Calculated properties

PET-MAD-S 1.6 (machine-learned potential) run on calcium lead fluoride (CaPbF4) (#166) (remark: without LO-TO splitting) finished: highest Γ-point phonon frequency = 323 1/cm
SevenNet-l3i5 (machine-learned potential) run on lithium aluminum manganese selenide (LiAlMn4Se8) (#216) (remark: not the ground state) finished: G_Hill = 16.68 GPa, E_Hill = 45.61 GPa, single-crystal elastic constant C11 = 68.44 GPa, single-crystal elastic constant C12 = 51.90 GPa, single-crystal elastic constant C44 = 26.58 GPa
DFT-r2SCAN run on indium gallium nitride (In2GaN3) (#156) finished: single-crystal elastic constant C33 = 289.8 GPa, single-crystal elastic constant C44 = 56.27 GPa, Poisson's ratio from the Hill-averaged bulk and shear moduli = 0.310, theoretical Vickers hardness (H_v, empirical model) = 9.982 GPa, polycrystalline longitudinal elastic wave velocity v_l = 6.006 km/s, v_t (polycrystal) = 3.149 km/s
DFT-PBEsol run on Al3Ga2PSb4 (#160), under biaxial strain of +2% in the (0001) plane, other dimensions fixed finished: strain energy = 8.591 meV/atom, ⟨σ_∥⟩ (tension positive) = 2.519 GPa
DFT-PBEsol run on tantalum niobium nitride (TaNb3N4) (#25), under biaxial strain of +4.5% in the (001) plane, other dimensions fixed finished: average nearest-neighbour interatomic distance = 2.254 Å, shortest bond length from Ta to its first coordination sphere = 2.243 Å, maximum distance from Ta to its first-shell neighbors = 2.294 Å
DFT-r2SCAN run on Y4P2Te3 (#215) finished: atomic volume = 37.1 Å3/atom
DFT (LDA) run on HfO2 (Pca21) (remark: doubtful: it includes the strain energy of another functional's geometry) finished: relative energy vs. the P42/nmc polymorph = -19.16 meV/atom
DFT-PBEsol run on strontium calcium cadmium arsenide (SrCaCd4As4) (#12) finished: atomic volume = 24.2 Å3/atom